First-principles data

[DFT-PBEsol] ZnLi [Pm-3m]: bulk modulus B = 40 GPa
[PET-OMat-S (machine-learned potential)] ordered Sn0.25Ge0.5Si0.25O2 [C2]: bulk modulus B = 15 GPa
[DFT-PBEsol] Heusler Ni2MnGe [Fm-3m]: bulk modulus B = 186 GPa
[DFT-PBEsol] ordered Mg0.5Zn0.5Se [P3m1]: bulk modulus B = 56 GPa
[PET-OMat-S (machine-learned potential)] Co3Ru3TiTa [P4mm]: bulk modulus B = 222 GPa
[PET-MAD-S 1.6 (machine-learned potential)] CsK3Se6 [Cm]: bulk modulus B = 16 GPa
[SevenNet-0 (machine-learned potential)] ScHf2Nb [Pmm2] (remark: doubtful: it relaxed to a cell whose proportions differ from the given one's by over 8%): bulk modulus B = 95 GPa
[PET-OMAD-S (machine-learned potential)] SiMoN2 [R-3m]: bulk modulus B = 313 GPa
[DFT-PBEsol] C15 Al2Ca [Fd-3m]: bulk modulus B = 59 GPa [experiment: bulk modulus = 47 GPa]
[MACE-MPA-0 (machine-learned potential)] Zr2SiN4 [Fd-3m]: bulk modulus B = 231 GPa
[DFT (r2SCAN)] layered LCO [R-3m]: bulk modulus B = 164 GPa [experiment: bulk modulus = 149 GPa]
[optB88-vdW] Co [Fm-3m]: bulk modulus B = 217 GPa [experiment: bulk modulus = 187 GPa (fcc)]
[EAM (force field)] Ni2Pt3Co3 [Pmm2]: bulk modulus B = 209 GPa
[rigid-ion Morse (force field)] ordered Ba0.5Ca0.5ZrO3 [Cmcm]: bulk modulus B = 166 GPa
[Stillinger-Weber (force field)] Cd2ZnSTe2 [P3m1]: bulk modulus B = 52 GPa
[MACE-MPA-0 (machine-learned potential)] Ru (ruthenium metal) [Fm-3m]: bulk modulus B = 322 GPa [experiment: Ru (P63/mmc): bulk modulus = 320.8 GPa (298 K, isothermal)]